Simulation summary

rhombohedral InGaAsP (R3m, #160) was studied in HSE06, where its calculated lowest direct bandgap equals 0.71 eV and its calculated band gap with SOC equals 0.59 eV.
Within r²SCAN, rhombohedral Y$_3$Mg (R-3m, #166) is found to have a volumetric mass density of 3.79 g/cm³, a crystal binding energy relative to isolated atoms of 3.47 eV atom⁻¹ and a Fermi-level density of states of 0.695 per eV per atom.
tetragonal Ti$_2$Nb$_3$Co$_4$CuGe$_4$Si (I-4m2, #119) was studied in HSE06, where its calculated lowest direct bandgap equals 1.08 eV.
triclinic As$_2$O$_2$S (P1, #1) was studied in r2SCAN+rVV10, where its calculated energy band gap equals 2.8 eV.
Within r²SCAN, CaSO4 (I41/amd) is found to have a compression modulus of 81 GPa. When CaSO4 (anhydrite, Cmcm) is measured, the bulk modulus is 54.38 GPa (298 K).
Within r²SCAN, a tetragonal Cs$_2$Rb$_4$O(110) slab (I4/mmm, #139) is found to have a γ$_{surf}$ of 0.1 J/m².
a monoclinic Ag$_3$Au$_3$Ge$_{10}$P$_{12}$(001) slab (C2, #5) was studied in r2SCAN+rVV10, where its γ$_{surf}$ equals 1.1 J/m².
Within AMSET without the carriers' screening of phonons (r2SCAN's bands fitted to HSE06's, with spin-orbit coupling), chalcopyrite silver gallium telluride (temperature: 600, bands: hse06, carriers: holes, doping: 19) is found to have a p-type carrier mobility at 600 K computed with AMSET of 58 cm²/(V s), an AMSET hole mobility along the second-best axis at 600 K of 53 cm²/(V s), a relative contribution of polar optical phonons to hole scattering in the pure crystal at 600 K of 92 %, a Fröhlich scattering rate for holes in the pristine material at 600 K of 57.4 per ps, a μ$_h$ (p = 10¹⁹ cm⁻³, 600 K, AMSET) of 43 cm²/(V s) and a p-type conductivity at p = 10¹⁹ cm⁻³ and 600 K (AMSET) of 69 S/cm.